hydroxylated α-cristobalite SiO2(101) with 4.9 single silanols per nm², reaction O-Co(C5H5)* + H2S → O-Co(SH)* + CpH (co-reactant's ligand exchange; following O-H* + CoCp2 → O-Co(C5H5)* + CpH; the grafted Co is bonded to one O and one OH of the surface), 1.63 nm² supercell
functional: transition-state theory on HSE06-D3(BJ)//r2SCAN+rVV10
remark: r2SCAN+rVV10 missed its lab check on barriers; a higher saddle may lie on the way; a spin crossing wasn't calculated; its electronic state is in doubt; the reference surface isn't in its lowest form
log10 of the gas-surface reaction rate in s⁻¹ per free site at a reactant gas pressure of 1 Torr and 100 °C: -1.4
log10 of the gas-surface reaction rate in s⁻¹ per free site at a reactant gas pressure of 1 Torr and 200 °C: -0.9
log10 of the gas-surface reaction rate in s⁻¹ per free site at a reactant gas pressure of 1 Torr and 300 °C: -0.5
log10 of the gas-surface reaction rate in s⁻¹ per free site at a reactant gas pressure of 1 Torr and 400 °C: -0.2